First-principles data

## substitutional Cl at the O site in a-InGaZnO with In:Ga:Zn = 3:1:1, site: O, original neighbors: Zn 1.96 Å, Zn 2.06 Å, In 2.08 Å, Zn 2.14 Å, Fermi level: CBM, reference states: ½Cl$_{2}$ and ½O$_{2}$
DD-PBE0 results
remark: a learned potential made the glass; not checked against measurements; one site in one model
formation energy (charge +1): 1.28 eV

## substitutional N at the O site in a-InGaZnO with In:Ga:Zn = 3:2:1, at an O site with original Ga–O bonds of 1.85 and 1.97 Å and In–O bonds of 2.25 and 2.63 Å, E$_{F}$ at the CBM, referenced to ½N$_{2}$ and ½O$_{2}$
r2SCAN results
remark: a learned potential made the glass; not checked against measurements, and a related check on crystals missed; one site in one model; includes a lasting rearrangement of the glass
formation energy (charge -1): 3.51 eV

## interstitial Cl in amorphous In-Ga-O with an In/Ga atomic ratio of 1/5, at a site where it rests at charge -1 as a chloride ion, with Cl bonded to Ga at 2.43 Å, Fermi level at the conduction band minimum, against ½Cl2
HISS results
remark: a learned potential made the glass; not checked against measurements; one site in one model
formation energy (charge -1): -1.97 eV

## Ta((CH3)3CN)(HN(CH3)2)(NH2) adsorbed on N-terminated ε-TaN(10-11)
r2SCAN+rVV10//rev-vdW-DF2 results
remark: the same calculation in rev-vdW-DF2 missed its lab check
formation energy (against Ta(s), CH4(g), NH3(g) and H2(g)): 0.36 eV

## AlH(Me-amd) adsorbed on Al/Rh-terminated RhAl(110), Me-amd: N,N'-dimethylacetamidinate
r2SCAN+rVV10//rev-vdW-DF2 results
remark: the same calculation in rev-vdW-DF2 missed its lab check
formation energy (against Al(s), CH4(g), NH3(g) and H2(g)): 1.43 eV

## interstitial O in amorphous InGaZnO$_{4}$ (cooling rate of 270 × 10¹² K/s), at a site where it rests at charge 0 as a peroxide ion, with O bonded to Ga at 1.98 Å, Ga at 2.12 Å, and O bonded to In at 2.09 Å, In at 2.22 Å, Fermi level at the conduction band minimum, against ½O2
HSE06 (relaxed in HSE06) results
remark: a learned potential made the glass; not checked against measurements, and a related check on crystals missed; one site in one model
formation energy (charge 0): 0.86 eV
formation energy (charge -2): -1.71 eV

## interstitial O$_{2}$ molecule in amorphous In-Ga-Zn oxide (In:Ga:Zn = 5:1:3), at a site next to a void, relaxing in charge state 0 to triplet O$_{2}$ with one O not bonded to any metal and the other bonded to In at 2.59 Å, Fermi level at the CBM, relative to O$_{2}$ gas
HSE06 results
remark: a learned potential made the glass; not checked against measurements, and a related check on crystals missed; without dispersion; one site in one model
formation energy (charge 0): 0.68 eV
formation energy (charge -1): 0.27 eV
formation energy (charge -2): 0.44 eV

## CH$_{3}$N(CH$_{2}$)CH$_{2}$ adsorbed on the Cu(111) surface
optB88-vdW//rev-vdW-DF2 results
remark: the same calculation in rev-vdW-DF2 missed its lab check
formation energy (against CH4(g), NH3(g) and H2(g)): 3.45 eV